When C16H12ClNOS [P-1] is calculated with r2SCAN+rVV10 shifted to the HSE06 gap, the zero-frequency electronic refractive index is 1.82, the optical permittivity ε_opt is 3.33, the index of refraction at 589 nm is 1.88, the static electronic birefringence is 0.340, the birefringence value (Δn) at λ = 589 nm is 0.387 and the V_d is 20. We ran r2SCAN meta-GGA on monoclinic manganese gallium germanide Mn2Ga2Ge [C2/m] (remark: metallic, and in good metals electrons carry most of the heat) and found that its bulk modulus divided by modulus of rigidity is 1.48, its v_l is 4.44 km/s, its v_t is 2.65 km/s, its average sound velocity is 2.93 km/s, its θ_D is 348 K and its minimum lattice thermal conductivity is 0.86 W m-1 K-1. We ran r2SCAN meta-GGA on monoclinic Sc6SbAs2Te3 [C2/m] and found that its elastic stiffness constant C46 is -7.3 GPa. We ran r2SCAN+rVV10 on ErPuI6 [R-3] and found that its main component V_zz of the EFG tensor at I is 21.8 ×10²¹ V/m², its η_Q(I) is 0.51, its size of the I NMR quadrupolar coupling C_Q is 363 MHz and its highest zero-field quadrupole resonance frequency of the I nuclei is 104 MHz.